When melt-quenched amorphous C:H (30 at.% H, 1.728 g/cc) is calculated with r2SCAN+rVV10 (remark: a learned potential made the glass), the elastic modulus is 109 GPa, the mean coordination is 3.15, the mean bond length is 1.434 angstrom, the formation energy per atom is 0.261 eV per atom and the pressure (p) is 1.1 GPa.